compound & system & method & remark & result \\
\hline
heavily rhenium-doped β-Ga2O3 (C2/m) with dopants occupying 4.17% of the gallium sites (1.6×10²¹ atoms/cm³) & neutral dopants in a periodic supercell, site with 6 O neighbours, lattice fixed at the undoped host's r2SCAN values, site symmetry m & r²SCAN & the same calculation in HSE06 missed its lab check; dopant states pin the Fermi level, so the carrier count is an estimate & relative shift in the optical (conductivity) effective mass caused by the spin–orbit interaction (undoped host, rigid-band model, matched electron concentration) 0.0 % \\
Ca-substituted InAs (F-43m, 1.56% Ca occupancy on the In site, 2.8×10²⁰ cm⁻³) & ordered neutral dopants, lattice constants fixed at pristine r2SCAN+rVV10 values & r²SCAN & the same calculation in HSE06 missed its lab check & spin-orbit-induced change in the Drude effective mass of the dopant-free host with the same number of holes in rigid bands 21 % \\
InAlP2 (P-4m2) with a substitutional Si concentration of 3.4×10²⁰/cm³ (3.12% of Al lattice sites) & ordered alloy supercell, periodic charge-neutral doping, pristine r2SCAN lattice constants & r²SCAN & the same calculation in HSE06 missed its lab check & relative shift in the optical (conductivity) effective mass caused by the spin–orbit interaction (undoped host, rigid-band model, matched electron concentration) 2 % \\